{"compound": "beryllium telluride", "space_group": "Pm-3n", "method": "r2SCAN", "total magnetic moment per atom [μB per atom]": 0.00}
{"compound": "CrB3O6", "space_group": "Ibam", "method": "PBE", "total magnetic moment per atom [μB per atom]": 0.00}